high cristobalite (silicon dioxide), (100) face, terminated by a half-occupied layer of O over Si, from the bulk band edges; DFT-HSE06; electron affinity (EA): 1.15 eV [expt.: SiO2 (amorphous): electron affinity 0.9 eV (300 K, approximate)]
CaAsO3 (space group P-1), (100) surface, ending in 2 O over O, from the bulk band edges; DFT-HSE06; electron affinity (EA): 1.64 eV
CaTiSiO5 (calcium titanium silicate) (space group C2/c), (110) face, terminated by O over CaSiO, from the bulk band edges; DFT-HSE06; electron affinity (EA): 4.14 eV
GdTi2O5 (space group Pbam), (101) face, terminated by Ti over GdO2, pattern: 2 of 2 that end so, from the bulk band edges; r2SCAN+U; electron affinity (EA): 2.37 eV
Rb3CrF7 (space group P4/mbm), (110) face, terminated by a half-occupied layer of Rb2F2 over Rb, from the bulk band edges; r2SCAN+U; electron affinity (EA): 5.10 eV
Rb3Mn2Cl7 (space group I4/mmm), (112) surface, ending in Rb over Cl and 2 Cl, from the bulk band edges; r2SCAN+U+rVV10; electron affinity (EA): 1.39 eV
KNaNdNbO5 (space group P4/nmm), (101) surface, ending in half a plane of Na over half a plane of Na and 2 O, from the bulk band edges; DFT-r2SCAN (remark: 4f levels left out); electron affinity (EA): 0.61 eV
BaMn3(PO4)3 (space group Imma), (010) face, terminated by a half-occupied layer of O over a half-occupied layer of BaPO2, a half-occupied layer of O and MnO2, from the bulk band edges; DFT-r2SCAN; electron affinity (EA): 5.30 eV
ordered Sn0.75Ge0.25O2 (space group Immm), (011) face, terminated by 2 O over SnGe, from the bulk band edges; DFT-r2SCAN; electron affinity (EA): 6.50 eV
La3Bi5O12 (space group I-43m), (100) surface, ending in half a plane of La2Bi4 over Bi, from the bulk band edges; DFT-HSE06; electron affinity (EA): 1.35 eV
RhBO3 (space group R-3c), (10-11) face, terminated by a half-occupied layer of BO over O, from the bulk band edges; DFT-r2SCAN; electron affinity (EA): 4.68 eV
Cu2CdGeTe2Se2 (space group C2), (100) surface, ending in half a plane of Cu over TeSe, from the bulk band edges; r2SCAN+rVV10; electron affinity (EA): 4.49 eV
Hf3Sn2S8 (space group C2/m), (100) face, terminated by Sn over 4 S, from the bulk band edges; DFT-r2SCAN; electron affinity (EA): 4.15 eV
BaLa2Cr2TiO9 (space group Cmmm), (110) face, terminated by a half-occupied layer of BaO over CrO2, from the bulk band edges; r2SCAN+U; electron affinity (EA): 1.15 eV
BaSrLaBiO6 (space group P-1), (001) face, terminated by O over BaSr, O and O, from the bulk band edges; DFT-r2SCAN; electron affinity (EA): 1.82 eV
ZnBe3O4 (space group I-42m), (102) surface, ending in O over ZnBe3O2, from the bulk band edges; DFT-r2SCAN; electron affinity (EA): 1.66 eV